Compound	Space group	Functional	Result
Ba12Au5O2	C2/m, #12	DFT-r2SCAN	first-neighbor distance r(Ba–O) 2.54 Å; first-neighbor distance r(Ba–Au) 3.16 Å
Li3AgAt4	I-42m, #121	r²SCAN+rVV10	first-neighbor distance r(Li–At) 2.83 Å; first-neighbor distance r(Ag–At) 2.92 Å
BaCu3Ga	Imma, #74	DFT-r2SCAN	d_NN(Cu–Cu) 2.43 Å; first-neighbor distance r(Cu–Ga) 2.45 Å; first-neighbor distance r(Ba–Cu) 3.27 Å
Na3LiCe3S8	R-3m, #166	DFT-r2SCAN	first-neighbor distance r(Ce–S) 2.70 Å; first-neighbor distance r(Li–S) 2.76 Å; first-neighbor distance r(Na–S) 2.88 Å
(C6H18N2)Cl2	P-1, #2	r²SCAN+rVV10	first-neighbor distance r(H–N) 1.06 Å; first-neighbor distance r(C–H) 1.09 Å; first-neighbor distance r(H–Cl) 1.98 Å
CsAg2ZrCl8	P-1, #2	r²SCAN+rVV10	first-neighbor distance r(Zr–Cl) 2.44 Å; first-neighbor distance r(Ag–Cl) 2.45 Å; first-neighbor distance r(Cs–Cl) 3.39 Å
FeIr3	Pmmm, #47	DFT-r2SCAN	d_NN(Ir–Ir) 2.64 Å; first-neighbor distance r(Fe–Ir) 2.67 Å
Cs2Zn3Se4	Ibam, #72	r²SCAN+rVV10	first-neighbor distance r(Zn–Se) 2.45 Å; first-neighbor distance r(Cs–Se) 3.64 Å
Fr2NaAs	P63/mmc, #194	r²SCAN+rVV10	first-neighbor distance r(Na–As) 3.05 Å; first-neighbor distance r(Fr–Na) 3.72 Å
ScIrGa3	Pm-3m, #221	DFT-r2SCAN	first-neighbor distance r(Ir–Ga) 2.60 Å; d_NN(Ga–Ga) 2.72 Å; first-neighbor distance r(Sc–Ga) 2.83 Å
La6Rh2C	P21/c	DFT-r2SCAN	first-neighbor distance r(La–C) 2.58 Å; first-neighbor distance r(La–Rh) 2.73 Å
Mg3RhSn2	Immm, #71	DFT-r2SCAN	first-neighbor distance r(Rh–Sn) 2.80 Å; first-neighbor distance r(Mg–Sn) 2.86 Å
C5H12Cl2N4OZn	P-1, #2	r²SCAN+rVV10	first-neighbor distance r(N–H) 1.01 Å; first-neighbor distance r(C–H) 1.09 Å; first-neighbor distance r(C–N) 1.30 Å; first-neighbor distance r(C–O) 1.35 Å; first-neighbor distance r(Zn–N) 1.96 Å; first-neighbor distance r(Zn–Cl) 2.20 Å
NiFeTe	P-3m1	r²SCAN+rVV10	first-neighbor distance r(Ni–Fe) 2.45 Å; first-neighbor distance r(Ni–Te) 2.54 Å
MgTi	P4/nmm, #129	DFT-r2SCAN	d_NN(Ti–Ti) 2.81 Å; d_NN(Mg–Mg) 2.88 Å
Ba3Si2N4	Imma	DFT-r2SCAN	first-neighbor distance r(Si–N) 1.72 Å; first-neighbor distance r(Ba–N) 2.79 Å
RbCu2RhCl8	P-3, #147	r²SCAN+rVV10	first-neighbor distance r(Cu–Cl) 2.17 Å; first-neighbor distance r(Rh–Cl) 2.34 Å; first-neighbor distance r(Rb–Cl) 3.46 Å
Mn3SnGe2	P6/mmm, #191	DFT-r2SCAN	first-neighbor distance r(Mn–Ge) 2.54 Å; first-neighbor distance r(Mn–Sn) 2.72 Å
LaAgTe2	P-421m, #113	r²SCAN+rVV10	first-neighbor distance r(Ag–Te) 2.95 Å; first-neighbor distance r(La–Te) 3.12 Å
GaH2(BH4)	C2/c, #15	r²SCAN+rVV10	first-neighbor distance r(B–H) 1.21 Å; first-neighbor distance r(Ga–H) 1.52 Å
Rh7Pd	Fm-3m, #225	DFT-r2SCAN	first-neighbor distance r(Rh–Pd) 2.70 Å; d_NN(Rh–Rh) 2.70 Å
Li4CaN2	I41/amd, #141	DFT-r2SCAN	first-neighbor distance r(Li–N) 1.87 Å; first-neighbor distance r(Ca–N) 2.49 Å
Rb3Tl3MgCl8	R-3m	r²SCAN+rVV10	first-neighbor distance r(Mg–Cl) 2.55 Å; first-neighbor distance r(Tl–Cl) 3.16 Å; first-neighbor distance r(Rb–Cl) 3.19 Å
TaNb2WSe8	Imm2, #44	r²SCAN+rVV10	first-neighbor distance r(W–Se) 2.55 Å; first-neighbor distance r(Ta–Se) 2.58 Å; first-neighbor distance r(Nb–Se) 2.59 Å
K5SrTaP4	Cc, #9	r²SCAN+rVV10	first-neighbor distance r(Ta–P) 2.39 Å; first-neighbor distance r(Sr–P) 3.09 Å; first-neighbor distance r(K–P) 3.19 Å
K3Ca2H7	I4/mmm, #139	DFT-r2SCAN	first-neighbor distance r(Ca–H) 2.21 Å; first-neighbor distance r(K–H) 2.68 Å
Ba2CuGa3Ge4	P-4m2	DFT-r2SCAN	first-neighbor distance r(Ga–Ge) 2.58 Å; first-neighbor distance r(Cu–Ge) 2.63 Å; first-neighbor distance r(Ba–Cu) 3.40 Å
Cs3Er(PO4)2	P-3m1, #164	DFT-r2SCAN	first-neighbor distance r(P–O) 1.53 Å; first-neighbor distance r(Er–O) 2.23 Å; first-neighbor distance r(Cs–O) 2.96 Å
Sr8Ag2Ga	Cm	DFT-r2SCAN	first-neighbor distance r(Sr–Ag) 3.21 Å; first-neighbor distance r(Sr–Ga) 3.28 Å
Rb5InI6	C2/m, #12	r²SCAN+rVV10	first-neighbor distance r(In–I) 3.54 Å; first-neighbor distance r(Rb–I) 3.62 Å
YCuZn3	Cmcm	DFT-r2SCAN	first-neighbor distance r(Cu–Zn) 2.38 Å; first-neighbor distance r(Y–Cu) 3.06 Å
CaIrZnGe2	I-4m2	DFT-r2SCAN	first-neighbor distance r(Ir–Ge) 2.50 Å; first-neighbor distance r(Zn–Ge) 2.50 Å; first-neighbor distance r(Ca–Ge) 3.17 Å